DFT results

B3 AlAs, substitutional Te impurity at the As site (Te_As), charge +1, atom: As with 4 Al at 2.43 to 2.46 Å, 4.1 Å from the defect
functional: r2SCAN meta-GGA
ground-state Bader charge of As: -1.99 e
defect-induced change in the Bader charge on arsenic: 0.00 e

zinc-blende GaAs (space group F-43m), As on Ga's site next to Se on As's site, charge +1
functional: r2SCAN meta-GGA
q_Bader(As) for one atom 1.5 Å from the defect center: 0.18 e
Ga Bader charge averaged over 3 atoms located 3.1 Å from the center of the defect: 0.73 e
As Bader charge averaged over 3 atoms located 3.4 Å from the center of the defect: -0.50 e
Ga Bader charge averaged over 5 atoms located 4.3 Å from the center of the defect: 0.67 e
As Bader charge averaged over 3 atoms located 4.9 Å from the center of the defect: -0.65 e